{"formula": "Cl on O's site in amorphous InGaZnO4", "case": "at an O site originally bonded to Ga at 1.93 Å, Zn at 1.95 Å, Ga at 1.97 Å", "xc": "r²SCAN", "remark": "a learned potential made the glass; not checked against measurements; one site in one model", "reaction energy of filling the O vacancy (negative if favourable) (from ½Cl2, charge 0 when empty and +1 when filled, Fermi level at the conduction band minimum) [eV]": -2.91, "reaction energy of filling the O vacancy (negative if favourable) (from ½Cl2, charge +2 when empty and +1 when filled, Fermi level at the conduction band minimum) [eV]": -1.44}
{"formula": "F_O in amorphous In-Ga-Zn-O (In:Ga:Zn = 2:1:2)", "case": "O site with d(O–Zn) = 2.01 Å and d(O–In) = 2.08, 2.19, 2.24 Å in the defect-free cell", "xc": "HSE06 (relaxed in HSE06)", "remark": "a learned potential made the glass; not checked against measurements; one site in one model", "reaction energy of filling the O vacancy (negative if favourable) (from ½F2, charge 0 when empty and +1 when filled, Fermi level at the conduction band minimum) [eV]": -4.00, "reaction energy of filling the O vacancy (negative if favourable) (from ½F2, charge +2 when empty and +1 when filled, Fermi level at the conduction band minimum) [eV]": -5.35}
{"formula": "F on O's site in amorphous In-Ga oxide (In:Ga = 1:1)", "case": "at an O site originally bonded to Ga at 1.82 Å, Ga at 2.01 Å, In at 2.16 Å, In at 2.20 Å", "xc": "r²SCAN", "remark": "a learned potential made the glass; not checked against measurements; one site in one model", "reaction energy of filling the O vacancy (negative if favourable) (from ½F2, charge 0 when empty and +1 when filled, Fermi level at the conduction band minimum) [eV]": -4.50, "reaction energy of filling the O vacancy (negative if favourable) (from ½F2, charge +2 when empty and +1 when filled, Fermi level at the conduction band minimum) [eV]": -3.44}
{"formula": "N_O in amorphous In-Ga-Zn-O (In:Ga:Zn = 2:3:1)", "case": "O site originally coordinated by two Ga (1.88, 2.02 Å), one Zn (2.12 Å) and one In (2.22 Å)", "xc": "HSE06 (relaxed in HSE06)", "remark": "a learned potential made the glass; not checked against measurements, and a related check on crystals missed; one site in one model", "reaction energy of filling the O vacancy (negative if favourable) (from ½N2, charge 0 when empty and -1 when filled, Fermi level at the conduction band minimum) [eV]": -0.64, "reaction energy of filling the O vacancy (negative if favourable) (from ½N2, charge +2 when empty and -1 when filled, Fermi level at the conduction band minimum) [eV]": -0.32}
{"formula": "N_O in amorphous In-Ga-Zn-O (In:Ga:Zn = 5:1:6)", "case": "host O site with Zn/In/Zn/In neighbours originally at 2.02/2.14/2.24/2.36 Å", "xc": "HSE06 (relaxed in HSE06)", "remark": "a learned potential made the glass; not checked against measurements, and a related check on crystals missed; one site in one model", "reaction energy of filling the O vacancy (negative if favourable) (from ½N2, charge 0 when empty and -1 when filled, Fermi level at the conduction band minimum) [eV]": 1.29, "reaction energy of filling the O vacancy (negative if favourable) (from ½N2, charge +2 when empty and -1 when filled, Fermi level at the conduction band minimum) [eV]": 1.44}
{"formula": "nitrogen substituting for oxygen in amorphous indium zinc oxide with In:Zn = 1:1", "case": "at an O site with original In–O bond lengths of 2.10, 2.14, 2.17 and 2.18 Å", "xc": "HISS", "remark": "a learned potential made the glass; not checked against measurements, and a related check on crystals missed; one site in one model", "reaction energy of filling the O vacancy (negative if favourable) (from ½N2, charge 0 when empty and -1 when filled, Fermi level at the conduction band minimum) [eV]": -0.10, "reaction energy of filling the O vacancy (negative if favourable) (from ½N2, charge +2 when empty and -1 when filled, Fermi level at the conduction band minimum) [eV]": 0.17}
{"formula": "Cl on O's site in amorphous In-Ga oxide (In:Ga = 3:1)", "case": "at an O site originally bonded to Ga at 1.84 Å, Ga at 1.88 Å, In at 2.18 Å", "xc": "HSE", "remark": "a learned potential made the glass; not checked against measurements; one site in one model", "reaction energy of filling the O vacancy (negative if favourable) (from ½Cl2, charge 0 when empty and +1 when filled, Fermi level at the conduction band minimum) [eV]": -1.74, "reaction energy of filling the O vacancy (negative if favourable) (from ½Cl2, charge +2 when empty and +1 when filled, Fermi level at the conduction band minimum) [eV]": -1.50}
{"formula": "F on O's site in amorphous In-Zn oxide (In:Zn = 1:2)", "case": "at an O site originally bonded to Zn at 1.95 Å, Zn at 2.03 Å, In at 2.12 Å, In at 2.51 Å", "xc": "HSE06 (relaxed in HSE06)", "remark": "a learned potential made the glass; not checked against measurements; one site in one model", "reaction energy of filling the O vacancy (negative if favourable) (from ½F2, charge 0 when empty and +1 when filled, Fermi level at the conduction band minimum) [eV]": -4.51, "reaction energy of filling the O vacancy (negative if favourable) (from ½F2, charge +2 when empty and +1 when filled, Fermi level at the conduction band minimum) [eV]": -4.22}
{"formula": "nitrogen substituting for oxygen in amorphous indium gallium oxide with In:Ga = 1:2", "case": "where the host O had one 1.82 Å bond to Ga and two bonds to In of 2.10 and 2.21 Å", "xc": "HISS", "remark": "a learned potential made the glass; not checked against measurements, and a related check on crystals missed; one site in one model", "reaction energy of filling the O vacancy (negative if favourable) (from ½N2, charge 0 when empty and -1 when filled, Fermi level at the conduction band minimum) [eV]": -0.17, "reaction energy of filling the O vacancy (negative if favourable) (from ½N2, charge +2 when empty and -1 when filled, Fermi level at the conduction band minimum) [eV]": -1.49}
{"formula": "N_O in amorphous In-Ga-Zn-O (In:Ga:Zn = 1:1:2)", "case": "local environment of the original O: three Zn–O bonds (1.93, 2.01, 2.11 Å), one In–O bond (2.08 Å)", "xc": "HSE06 (relaxed in HSE06)", "remark": "a learned potential made the glass; not checked against measurements, and a related check on crystals missed; one site in one model", "reaction energy of filling the O vacancy (negative if favourable) (from ½N2, charge 0 when empty and -1 when filled, Fermi level at the conduction band minimum) [eV]": 1.39, "reaction energy of filling the O vacancy (negative if favourable) (from ½N2, charge +2 when empty and -1 when filled, Fermi level at the conduction band minimum) [eV]": 0.51}
{"formula": "fluorine substituting for oxygen in amorphous indium zinc oxide with In:Zn = 1:3", "case": "averaged over sites", "xc": "DD-PBE0", "remark": "a learned potential made the glass; not checked against measurements; the sites that gave a value needn't be typical", "reaction energy of filling the O vacancy (negative if favourable) (from ½F2, charge 0 when empty and +1 when filled, Fermi level at the conduction band minimum) [eV]": -4.29, "reaction energy of filling the O vacancy (negative if favourable) (from ½F2, charge +2 when empty and +1 when filled, Fermi level at the conduction band minimum) [eV]": -4.45}
{"formula": "fluorine substituting for oxygen in amorphous indium zinc oxide with In:Zn = 1:5", "case": "site: O, original first shell: 3 Zn at 2.02/2.04/2.05 Å + 1 In at 2.30 Å", "xc": "HSE06 (relaxed in HSE06)", "remark": "a learned potential made the glass; not checked against measurements; one site in one model", "reaction energy of filling the O vacancy (negative if favourable) (from ½F2, charge 0 when empty and +1 when filled, Fermi level at the conduction band minimum) [eV]": -4.73, "reaction energy of filling the O vacancy (negative if favourable) (from ½F2, charge +2 when empty and +1 when filled, Fermi level at the conduction band minimum) [eV]": -4.57}
{"formula": "Cl_O in amorphous In-Ga-Zn-O (In:Ga:Zn = 3:2:1)", "case": "where the host O had one 2.01 Å bond to Zn and two bonds to In of 2.04 and 2.10 Å", "xc": "HSE06 (relaxed in HSE06)", "remark": "a learned potential made the glass; not checked against measurements; one site in one model", "reaction energy of filling the O vacancy (negative if favourable) (from ½Cl2, charge 0 when empty and +1 when filled, Fermi level at the conduction band minimum) [eV]": -1.57, "reaction energy of filling the O vacancy (negative if favourable) (from ½Cl2, charge +2 when empty and +1 when filled, Fermi level at the conduction band minimum) [eV]": -1.55}
{"formula": "chlorine substituting for oxygen in amorphous indium zinc oxide with In:Zn = 2:1", "case": "at an O site with original In–O bond lengths of 2.13, 2.17, 2.18 and 2.24 Å", "xc": "DD-PBE0", "remark": "a learned potential made the glass; not checked against measurements; one site in one model", "reaction energy of filling the O vacancy (negative if favourable) (from ½Cl2, charge +2 when empty and +1 when filled, Fermi level at the conduction band minimum) [eV]": -0.60}
{"formula": "N_O in amorphous In-Ga-Zn-O (In:Ga:Zn = 3:1:1)", "case": "averaged over sites", "xc": "DD-PBE0", "remark": "a learned potential made the glass; not checked against measurements, and a related check on crystals missed; the sites that gave a value needn't be typical", "reaction energy of filling the O vacancy (negative if favourable) (from ½N2, charge +2 when empty and -1 when filled, Fermi level at the conduction band minimum) [eV]": 0.34}
{"formula": "F on O's site in amorphous In-Ga-Zn oxide (In:Ga:Zn = 1:3:2)", "case": "mean over sites", "xc": "HSE06 (relaxed in HSE06)", "remark": "a learned potential made the glass; not checked against measurements", "reaction energy of filling the O vacancy (negative if favourable) (from ½F2, charge 0 when empty and +1 when filled, Fermi level at the conduction band minimum) [eV]": -3.83, "reaction energy of filling the O vacancy (negative if favourable) (from ½F2, charge +2 when empty and +1 when filled, Fermi level at the conduction band minimum) [eV]": -4.62}